Computed values

Calculations on the etch step FNO(g) → F (held as an anion, near the surface but with no covalent bond to it) + NO (near the surface, with no covalent bond to it), with none of the surface's bonds parted, where the NO is held as a cation (the first reaction of FNO near the Si-Si back bond of (*Si)2(*SiCl)SiCl) on Si(100)-(2×1):Cl with one Cl per dimer atom (in-plane cell area of 1.18 nm²) with r2SCAN+rVV10 (remark: the saddle may be that of another motion) yield a change in outward dipole moment per cell from the initial surface to the transition state of 0.47 e Å, a Hirshfeld charge on the reacting Si atom at the transition state of 0.10 e, a Hirshfeld charge on the reacting F atom at the transition state of -0.19 e and a Hirshfeld charge on the reacting N atom at the transition state of 0.23 e.